Computed values

AgIr2Cu21 in P2/m by DFT (PBEsol) => average volume per atom 12 A^3/atom
MgZn2S3 in Cmc21, (100) surface, 5.8 Å film by LAK => calculated minimum vertical band gap 3.719 eV
MAX-phase Ti2GaC, point defect Mg(Ti), site fraction 1/16 by PET-MAD-S 1.6 (machine-learned potential) => substitutional energy 2.0 eV
ZrRhNiIn in F-43m, neutral point defect V(Rh), 32-atom cell, chemical potentials of the pure elements by DFT-LDA (remark: doubtful: it includes the strain energy of another functional's geometry) => E_form 1.5 eV
TiFeIrGa in F-43m, (110) surface, 8.4 Å film by DFT (PBEsol) => work function Φ 4.6 eV
dolomite-type BaB2SnO6, point defect Bi(Sn), site fraction 1/4 by DFT (r2SCAN) => cell spin magnetic moment 0.999 μ_B, largest on-site spin moment 0.179 μ_B
Sc8AlInBi2N4 in Imm2 by PET-OMAD-S (machine-learned potential) => shear modulus (VRH average) 61.12 GPa, Young's modulus E in the Hill approximation 153.5 GPa, highest zone-center phonon frequency of the computed cell 476.0 cm⁻¹, ΔH_mix relative to Sc4InBiN2 (P-6m2) and Sc4AlBiN2 (P-6m2) 1.215 meV per atom, ν (Hill average) 0.256, polycrystalline P-wave velocity 5.550 km s⁻¹
Ca2CdSbBi in Cmc21 by DFT-LDA => calculated band gap 0.0 eV
Ba3Ti2O6 in I4/mmm, Cd substituting for Ti, 1 in 6 by DFT (PBEsol) (remark: doubtful: it relaxed to a cell whose proportions differ from the given one's by over 8%) => near-Fermi-level density of states (DOS, window half-width ≈ 0.4 eV) 0.253 states/eV per atom
(100) TiPd2Au4 surface in C2/m, t_film = 13.5 Å by BLYP => work function Φ 4.4 eV
BaNiRuGe2 in I-4m2 by SevenNet-l3i5 (machine-learned potential) (remark: doubtful: it relaxed to a cell whose proportions differ from the given one's by over 8%) => lowest zone-center optical phonon frequency (negative if imaginary) 75.80 cm⁻¹
SrAuZn2Sn in I4mm, neutral point defect V(Au), periodic cell with 25 atoms by DFT (r2SCAN) => mean outward NN displacement Δr around the defect -0.539 Å, largest atomic shift in the host crystal 2.277 Å
(11-20) KNaTeBr6 surface in P312, t_film = 11.0 Å by HISS (remark: doubtful: it includes the strain energy of another functional's geometry) => surface energy 0.2 J/m2
(11-20) LaAuAsH surface in P3m1, t_film = 13.0 Å by v2-sregTM => E_vac − E_VBM 4.1 eV
RbLaSiC4N8 in I-4, neutral point defect V(N) (2-fold site), periodic cell with 30 atoms by DFT (PBEsol) (remark: doubtful: the cell isn't fully relaxed) => calculated width of the largest electronic gap close to E_F 2.852 eV, calculated electronic gap between occupied and empty levels 0.396 eV
(010) HfSnGe2O8 surface in Imm2, t_film = 9.9 Å by DFT (PBEsol) => surface energy 1.1 J/m2
ScRhGa5 in P4/mmm, neutral point defect V(Ga) (12-fold site), periodic cell with 28 atoms by DFT (PBEsol) => near-Fermi-level density of states (DOS, window half-width ≈ 0.4 eV) 0.333 states/eV per atom
Zr2CrTi3 in P63/mmc by HISS => near-Fermi-level density of states (DOS, window half-width ≈ 0.4 eV) 0.782 states/eV per atom
CaAs2 in Pnma, point defect Ge(As) (7-fold site), site fraction 1/16 by DFT (PBEsol) (remark: doubtful) => cell spin magnetic moment 0.403 μ_B, largest on-site spin moment 0.049 μ_B
thorium disilicide (ThSi2) in P6/mmm, (11-20) surface plane, t_film = 12.3 Å by HISS => near-Fermi-level density of states (DOS, window half-width ≈ 0.2 eV) 0.434 states/eV per atom
CaSn2Te3 in Immm by hybrid DFT (HSE06) => ΔE_f -0.8 eV per atom
Sr2ScRuO6 in R-3, neutral point defect V(O), periodic cell with 30 atoms by DFT (r2SCAN) (remark: not the ground state) => calculated electronic gap between occupied and empty levels 0.000 eV
AgRh5Se8 in F-43m, Te substituting for Se (next to 4 Rh), 12.5% Te by hybrid DFT (HSE06) => near-Fermi-level density of states (DOS, window half-width ≈ 0.4 eV) 0.367 states/eV per atom
(110) Al2SSe2 surface in Imm2, t_film = 10.8 Å by SCAN => calculated band gap 2.7 eV